{"compound": "LaScSi2O7", "space_group": "C2, no. 5", "system": "+2.4% (010) biaxial strain", "method": "SCAN", "average electron effective mass [mₑ]": 2.12}